Calculated properties

Pd4Ga (Fdd2) by DFT (r2SCAN) => Pd–Ga nearest-neighbor distance 2.56 Å
Y2Rh3Al9 (C2/c) by DFT (r2SCAN) => Rh–Al nearest-neighbor distance 2.54 Å, Y–Al nearest-neighbor distance 3.01 Å
Rh3Zn5 (I4/mmm) by DFT (r2SCAN) => Rh–Zn nearest-neighbor distance 2.55 Å, Zn–Zn nearest-neighbor distance 2.61 Å
Cs2RbMnF6 (I4/m) by r2SCAN+U => Mn–F nearest-neighbor distance 1.87 Å, Rb–F nearest-neighbor distance 2.67 Å, Cs–F nearest-neighbor distance 3.22 Å
HfAuSi (Pnma) by DFT (r2SCAN) => Au–Si nearest-neighbor distance 2.48 Å, Hf–Si nearest-neighbor distance 2.80 Å
NaCu6InO8 (Pm-3) by DFT (r2SCAN) => Cu–O nearest-neighbor distance 1.95 Å, In–O nearest-neighbor distance 2.30 Å, Na–O nearest-neighbor distance 2.46 Å
C6H10N8S2 (C2/c) by r2SCAN+rVV10 => C–H nearest-neighbor distance 1.09 Å, N–N nearest-neighbor distance 1.29 Å, C–N nearest-neighbor distance 1.33 Å, C–S nearest-neighbor distance 1.73 Å
Ba2Pt6SnAs (C2/m) by DFT (r2SCAN) => Pt–As nearest-neighbor distance 2.49 Å, Pt–Sn nearest-neighbor distance 2.66 Å, Ba–Pt nearest-neighbor distance 3.22 Å
ScHf2Al9 (P4/mmm) by DFT (r2SCAN) => Al–Al nearest-neighbor distance 2.87 Å, Hf–Al nearest-neighbor distance 2.87 Å, Sc–Al nearest-neighbor distance 2.87 Å
Sc4InC2Sb (P-6m2) by DFT (r2SCAN) => Sc–C nearest-neighbor distance 2.28 Å, Sc–Sb nearest-neighbor distance 3.10 Å, Sc–In nearest-neighbor distance 3.21 Å
Sc2PdSi2 (C2/m) by DFT (r2SCAN) => Si–Si nearest-neighbor distance 2.35 Å, Pd–Si nearest-neighbor distance 2.41 Å, Sc–Si nearest-neighbor distance 2.77 Å
KAuS5 (Ibam) by DFT (r2SCAN) => S–S nearest-neighbor distance 2.07 Å, Au–S nearest-neighbor distance 2.31 Å, K–S nearest-neighbor distance 3.26 Å
Ga2SiS (I-42d) by DFT (r2SCAN) => Ga–Si nearest-neighbor distance 2.38 Å, Ga–S nearest-neighbor distance 2.44 Å
BaNiZnGa2 (P4/mmm) by DFT (r2SCAN) => Ni–Ga nearest-neighbor distance 2.33 Å, Ni–Zn nearest-neighbor distance 2.40 Å, Ba–Zn nearest-neighbor distance 3.30 Å
Ca3SiN (Pm-3m) by DFT (r2SCAN) => Ca–N nearest-neighbor distance 2.39 Å, Ca–Si nearest-neighbor distance 3.38 Å
MnCrSbF6 (C2/c) by r2SCAN+U => Cr–F nearest-neighbor distance 1.94 Å, Mn–F nearest-neighbor distance 2.08 Å, Sb–F nearest-neighbor distance 2.21 Å
NbV5Mo2 (I4/mmm) by DFT (r2SCAN) => Nb–V nearest-neighbor distance 2.66 Å, V–Mo nearest-neighbor distance 2.66 Å, V–V nearest-neighbor distance 2.66 Å
Cs2Ag2SrBr6 (C2/m) by r2SCAN+rVV10 => Ag–Br nearest-neighbor distance 2.56 Å, Sr–Br nearest-neighbor distance 3.00 Å, Cs–Br nearest-neighbor distance 3.62 Å
YPt2GaGe (P4/nmm) by DFT (r2SCAN) => Pt–Ge nearest-neighbor distance 2.39 Å, Pt–Ga nearest-neighbor distance 2.53 Å, Y–Pt nearest-neighbor distance 3.18 Å
La3GaSn2 (Pnma) by DFT (r2SCAN) => Ga–Sn nearest-neighbor distance 2.80 Å, La–Ga nearest-neighbor distance 3.13 Å, La–Sn nearest-neighbor distance 3.27 Å
Bi2NiTiO6 (P21/c) by r2SCAN+U => Ti–O nearest-neighbor distance 1.98 Å, Ni–O nearest-neighbor distance 2.08 Å, Bi–O nearest-neighbor distance 2.27 Å
La4GeAsN (Cmcm) by r2SCAN+rVV10 => La–N nearest-neighbor distance 2.44 Å, La–As nearest-neighbor distance 3.07 Å, La–Ge nearest-neighbor distance 3.09 Å
V2Co3Ir3 (Pmmm) by DFT (r2SCAN) => Co–Co nearest-neighbor distance 2.58 Å, V–Co nearest-neighbor distance 2.58 Å, V–Ir nearest-neighbor distance 2.58 Å, Co–Ir nearest-neighbor distance 2.59 Å
Zr3InS (Cmcm) by DFT (r2SCAN) => Zr–S nearest-neighbor distance 2.48 Å, Zr–In nearest-neighbor distance 3.00 Å
YRhSi (P21/c) by DFT (r2SCAN) => Rh–Si nearest-neighbor distance 2.35 Å, Y–Rh nearest-neighbor distance 2.96 Å
YScIn2 (P4/mmm) by DFT (r2SCAN) => Sc–In nearest-neighbor distance 3.23 Å, Y–In nearest-neighbor distance 3.23 Å
K6NbAs4 (P63mc) by r2SCAN+rVV10 => Nb–As nearest-neighbor distance 2.47 Å, K–As nearest-neighbor distance 3.32 Å
RbNiVO4 (R-3) by r2SCAN+U => V–O nearest-neighbor distance 1.69 Å, Ni–O nearest-neighbor distance 2.06 Å, Rb–O nearest-neighbor distance 2.90 Å
neodymium heptatantalate (NdTa7O19) (P-6c2) by DFT (r2SCAN) => Ta–O nearest-neighbor distance 1.91 Å, Nd–O nearest-neighbor distance 2.44 Å
CrIrPt (I4mm) by DFT (r2SCAN) => Cr–Ir nearest-neighbor distance 2.61 Å, Cr–Pt nearest-neighbor distance 2.69 Å
TlMnGeSe3 (P21/m) by r2SCAN+rVV10 => Ge–Se nearest-neighbor distance 2.44 Å, Mn–Se nearest-neighbor distance 2.52 Å, Tl–Se nearest-neighbor distance 3.23 Å
NaAg2MnCl6 (P1) by r2SCAN+U => Mn–Cl nearest-neighbor distance 2.48 Å, Ag–Cl nearest-neighbor distance 2.53 Å, Na–Cl nearest-neighbor distance 2.72 Å